According to HSEsol, the Co5CuGa4 (1 1 0) surface (space group No. 123) (film thickness 8.0 Å) has a magnetic moment of 0.83 μB per atom.

At the HSE06 level, Cu4GaFe3S8 (space group No. 5) (remark: not the ground state) shows a magnetic moment of 0.94 μB per atom.

At the HISS level, the Fe4Co3PtNi2 (0 1 0) surface (space group No. 38) (film thickness 7.2 Å) shows a magnetic moment of 2.05 μB per atom.

At the LDA level, the Ti2FeIr (1 1 0) surface (space group No. 225) (film thickness 4.3 Å) shows a magnetic moment of 0.00 μB per atom.

At the PBEsol level, the (10-10) surface of Mg2Co3Ga (space group P63/mmc) (8.4 Å film) shows a magnetic moment of 0.58 μB per atom.

According to r2SCAN, Co6Fe3AlIn2 (space group No. 71) has a magnetic moment of 1.34 μB per atom.

According to optB86b-vdW+SOC, the U2AsN2 (11-20) surface (space group No. 164) (film thickness 7.6 Å) (remark: doubtful: the cells may be in different spin or electronic states, so their differences needn't come from the stated change) has a magnetic moment of 0.38 μB per atom.

At the AM05 level, Ta2Cr3Fe (space group R-3m) shows a magnetic moment of 0.25 μB per atom.

According to r2SCAN, the (11-20) surface of Mn2Fe4Co (space group R3m) (3.6 Å film) has a magnetic moment of 3.11 μB per atom.

At the PBEsol level, Ta2Co3Al3 (space group P-4m2) shows a magnetic moment of 0.16 μB per atom.

At the r2SCAN level, the PdNi5 (10-10) surface (space group No. 164) (film thickness 8.8 Å) shows a magnetic moment of 0.72 μB per atom.

According to HSE06, a (100) film of Pd7Ni5 (t ≈ 11 Å, outermost Ni atoms replaced with Cu) (remark: doubtful: the cells may be in different spin or electronic states, so their differences needn't come from the stated change) has a magnetic moment of 0.54 μB per atom.

At the PBEsol level, the (010) surface of MnAlSi (space group Pnma) (4.5 Å film) (remark: doubtful) shows a magnetic moment of 0.49 μB per atom.

According to HSE06, the MgPt2Ni (1 0 0) surface (space group No. 139) (film thickness 3.9 Å) has a magnetic moment of 0.35 μB per atom.

According to PBEsol, Ti2CuAu3 (space group P4mm) has a magnetic moment of 0.09 μB per atom.

According to PBEsol, the ZrFeNiSi2 (1 0 0) surface (space group No. 119) (film thickness 5.6 Å) has a magnetic moment of 0.11 μB per atom.